{"compound": "otherwise bare Ge(001)-(2×1)", "system": "reaction SiH2CH3* → SiH(CH3)* + H* (decomposition of an adsorbed fragment; the group's H moves to a surface Ge atom that is two bonds from its site, and its Si atom bonds to a surface Ge atom that is two bonds from its site) at the two atoms of one dimer (Ge-SiH2CH3 and Ge-H), surface cell area 2.56 nm²", "method": "rev-vdW-DF2//r²SCAN+rVV10", "remark": "r2SCAN+rVV10 missed its lab check on barriers; may be too high, as neighbouring dimers tilt alike at a saddle", "activation energy E_a [eV]": 0.92, "activation energy of the reverse reaction [eV]": 0.70}
{"compound": "(0001) surface of α-quartz SiO2 with 9.7 F per nm²", "system": "etch step (*O)2SiF2 + Cl(g) → (*O)SiClF2 + *O• (Cl• breaking the Si-O back bond, from the Si side), surface unit cell of 1.44 nm²", "method": "RPBE//r²SCAN+rVV10", "remark": "r2SCAN+rVV10 missed its lab check on barriers; semilocal DFT tends to lower or remove radicals' barriers", "intrinsic activation energy (relative to the adsorbed reactant) [eV]": 1.28, "activation energy of the reverse reaction [eV]": 0.17, "overall energy barrier (largest energy rise from any state to any later state) [eV]": 1.37}